Computed values

DFT (r2SCAN) run on Rb2Hg3Pb2S8 (space group P-1, #2) finished: mass per unit volume = 5.367 g/cc, nearest-neighbor distance averaged over all atoms = 2.586 angstrom, lattice parameter a = 6.939 angstrom, b-axis lattice constant = 8.018 angstrom, lattice parameter c = 9.133 angstrom, mean Pb-site bond distance (CN = 4) = 2.517 angstrom
DFT (r2SCAN) run on Li3SbS4 (space group I4/mmm, #139) finished: mass per unit volume = 3.189 g/cc, nearest-neighbor distance averaged over all atoms = 2.521 angstrom, lattice parameter a = 5.221 angstrom, lattice parameter c = 10.35 angstrom, d_avg (S site to first-shell neighbours) = 2.589 angstrom
r2SCAN+D3(BJ) run on SnTeSe (space group P3m1, #156) finished: mass per unit volume = 6.197 g/cc, nearest-neighbor distance averaged over all atoms = 2.825 angstrom, lattice parameter a = 3.970 angstrom, lattice parameter c = 25.54 angstrom, mean Te-site bond distance (CN = 3) = 2.918 angstrom
DFT (r2SCAN) run on LuV4Cu3O12 (space group Im-3, #204) finished: mass per unit volume = 6.566 g/cc, nearest-neighbor distance averaged over all atoms = 1.958 angstrom, lattice parameter a = 7.275 angstrom, mean Lu-site bond distance (CN = 12) = 2.517 angstrom
DFT (r2SCAN) run on Ca2AgHgAs2 (space group P-6m2, #187) finished: mass per unit volume = 6.361 g/cc, nearest-neighbor distance averaged over all atoms = 2.871 angstrom, lattice parameter a = 4.638 angstrom, lattice parameter c = 7.547 angstrom, mean Hg-site bond distance (CN = 3) = 2.678 angstrom
DFT (r2SCAN) run on ScIn2Se4 (space group Imma, #74) finished: mass per unit volume = 5.186 g/cc, nearest-neighbor distance averaged over all atoms = 2.696 angstrom, lattice parameter a = 8.058 angstrom, b-axis lattice constant = 8.090 angstrom, lattice parameter c = 11.60 angstrom, mean Se-site bond distance (CN = 4) = 2.743 angstrom
DFT (r2SCAN) run on MnCu5 (space group Cmmm, #65) finished: mass per unit volume = 8.579 g/cc, nearest-neighbor distance averaged over all atoms = 2.545 angstrom, lattice parameter a = 3.648 angstrom, b-axis lattice constant = 10.85 angstrom, lattice parameter c = 3.646 angstrom, mean Cu-site bond distance (CN = 12) = 2.569 angstrom
DFT-PBEsol run on CoIn2Ni2 (space group I4mm, #107) finished: mass per unit volume = 9.645 g/cc, nearest-neighbor distance averaged over all atoms = 2.584 angstrom, lattice parameter a = 3.034 angstrom, lattice parameter c = 15.18 angstrom, mean In-site bond distance (CN = 12) = 2.775 angstrom
DFT (r2SCAN) run on Zr3Pt2NiSi3 (space group Imm2, #44) finished: mass per unit volume = 8.239 g/cc, nearest-neighbor distance averaged over all atoms = 2.551 angstrom, lattice parameter a = 4.244 angstrom, b-axis lattice constant = 12.73 angstrom, lattice parameter c = 6.020 angstrom, mean Zr-site bond distance (CN = 10) = 2.844 angstrom
DFT (r2SCAN) run on Cd6Rh2Pt (space group P-3m1, #164) finished: mass per unit volume = 11.09 g/cc, nearest-neighbor distance averaged over all atoms = 2.780 angstrom, lattice parameter a = 4.628 angstrom
hybrid DFT (HSE06) run on Mg2Zn4SSe5 (space group Cm) finished: mass per unit volume = 4.331 g/cc, nearest-neighbor distance averaged over all atoms = 2.447 angstrom, lattice parameter a = 13.45 angstrom, b-axis lattice constant = 4.051 angstrom, lattice parameter c = 11.48 angstrom, β (conventional cell) = 115.4 deg
r2SCAN+D3(BJ) run on MgLa2Te4 (space group R-3m, #166) finished: mass per unit volume = 5.427 g/cc, nearest-neighbor distance averaged over all atoms = 3.069 angstrom, lattice parameter a = 4.514 angstrom, lattice parameter c = 42.27 angstrom, mean La-site bond distance (CN = 6) = 3.231 angstrom
r2SCAN+rVV10 run on Sn2TaSe4Te2 (space group P3m1) finished: mass per unit volume = 6.745 g/cc, nearest-neighbor distance averaged over all atoms = 2.777 angstrom, lattice parameter a = 3.745 angstrom, lattice parameter c = 20.06 angstrom, mean Ta-site bond distance (CN = 6) = 2.812 angstrom
DFT-PBEsol run on CoNiCu9Al (space group P3m1) finished: mass per unit volume = 8.655 g/cc, nearest-neighbor distance averaged over all atoms = 2.440 angstrom, lattice parameter a = 4.010 angstrom, lattice parameter c = 9.871 angstrom, mean Co-site bond distance (CN = 14) = 2.614 angstrom
DFT (r2SCAN) run on Hf6NiBi2 (space group P-62m) finished: mass per unit volume = 13.39 g/cc, nearest-neighbor distance averaged over all atoms = 2.828 angstrom, lattice parameter a = 7.768 angstrom, lattice parameter c = 3.672 angstrom, d_avg (Hf site to first-shell neighbours) = 2.731 angstrom
DFT (r2SCAN) run on TaOF2 (space group P4/mmm) finished: mass per unit volume = 6.095 g/cc, nearest-neighbor distance averaged over all atoms = 1.983 angstrom, lattice parameter a = 4.074 angstrom, lattice parameter c = 3.857 angstrom, mean Ta-site bond distance (CN = 6) = 2.001 angstrom
DFT (r2SCAN) run on GaAl2B2Sb5 (space group R3m, #160), ordered, space group R3m, 30% unlike pairs finished: mass per unit volume = 5.051 g/cc, nearest-neighbor distance averaged over all atoms = 2.453 angstrom, lattice parameter a = 4.104 angstrom, lattice parameter c = 102.0 angstrom
DFT (r2SCAN) run on Cu4Ru2NiAl9 (space group P4mm, #99) finished: mass per unit volume = 5.951 g/cc, nearest-neighbor distance averaged over all atoms = 2.524 angstrom, lattice parameter a = 4.206 angstrom, lattice parameter c = 11.96 angstrom, mean Cu-site bond distance (CN = 12) = 2.709 angstrom
DFT (r2SCAN) run on Pb6Ge4Se4TeS5 (space group Pm, #6) finished: mass per unit volume = 6.697 g/cc, nearest-neighbor distance averaged over all atoms = 2.727 angstrom, lattice parameter a = 7.585 angstrom, b-axis lattice constant = 4.126 angstrom, lattice parameter c = 17.04 angstrom, β (conventional cell) = 96.58 deg
DFT (r2SCAN) run on Y3MnAl3Ga2 (space group P-62m, #189) finished: mass per unit volume = 4.965 g/cc, nearest-neighbor distance averaged over all atoms = 2.792 angstrom, lattice parameter a = 6.979 angstrom, lattice parameter c = 4.298 angstrom, mean Ga-site bond distance (CN = 9) = 2.905 angstrom
DFT (r2SCAN) run on Al8N4P2SbAs (space group Cm, #8) finished: mass per unit volume = 3.586 g/cc, nearest-neighbor distance averaged over all atoms = 2.093 angstrom, lattice parameter a = 29.18 angstrom, b-axis lattice constant = 3.083 angstrom, lattice parameter c = 5.503 angstrom, β (conventional cell) = 96.98 deg
DFT (r2SCAN) run on Sc3ZrNi2 (space group P4/mmm, #123) finished: mass per unit volume = 5.196 g/cc, nearest-neighbor distance averaged over all atoms = 2.801 angstrom, lattice parameter a = 3.169 angstrom, lattice parameter c = 10.93 angstrom, mean Ni-site bond distance (CN = 13) = 2.893 angstrom
DFT (r2SCAN) run on CsCl-type RhIn, (001) biaxial strain, ε = +3% finished: mass per unit volume = 10.68 g/cc, nearest-neighbor distance averaged over all atoms = 2.804 angstrom, shortest Rh nearest-neighbour distance = 2.804 angstrom, largest Rh–ligand distance in the first coordination shell = 2.804 angstrom, (001) out-of-plane strain = -3.498 %
DFT-PBEsol run on SrEuAu4Sn4 (space group P4mm, #99) finished: mass per unit volume = 10.32 g/cc, nearest-neighbor distance averaged over all atoms = 2.854 angstrom, lattice parameter a = 4.609 angstrom, lattice parameter c = 11.38 angstrom, mean Eu-site bond distance (CN = 17) = 3.613 angstrom